Calculated properties

formula	space group	method	elastic Debye temperature θD [K]
K4SiCN4	C2/m	HSE06	267.2
TiSi2O6	C2	PET-OMAD-S (machine-learned potential)	377.9